First-principles data

LiCu3Cl4 in I-42m
functional: SOGGA
mean atomic volume: 19 Å^3/atom

(11-20)-oriented ordered Hg0.25Zn0.75S0.75Te0.25 surface in P3m1, #156, film thickness 10.0 Å
functional: EV93
E_vac − E_VBM: 5.0 eV